Calculated properties

Task: estimate the DFT (r2SCAN) result for an O vacancy with added 2 F near the interface of amorphous SiO2 on amorphous InGaZnO4 (model 2) (0.5 Å into the amorphous InGaZnO4 from interface 1) (remark: one site in one model; includes a wider rearrangement of the stack; not checked against measurements).
Answer: total binding energy with respect to 2 isolated F atoms (positive = stable), with the charge state held at 0 11.10 eV

Task: estimate the hybrid DFT (HSE06) result for an O vacancy with added 2 F near the interface of amorphous HfO2 on amorphous In2O3 (0.6 Å into the amorphous In2O3 from interface 1) (remark: one site in one model; not checked against measurements).
Answer: total binding energy with respect to 2 isolated F atoms (positive = stable), with the charge state held at +1 7.87 eV and total binding energy with respect to 2 isolated F atoms (positive = stable), with the charge state held at 0 9.08 eV

Task: estimate the hybrid DFT (HSE06) result for an O vacancy with added 2 F near the interface of amorphous Al2O3 on amorphous InGaZn4O7 (0.2 Å into the amorphous InGaZn4O7 from interface 2) (remark: one site in one model; not checked against measurements).
Answer: total binding energy with respect to 2 isolated F atoms (positive = stable), with the charge state held at 0 9.85 eV and total detachment energy of 2 F to free atoms, Fermi level at the conduction band edge of amorphous InGaZn4O7 9.85 eV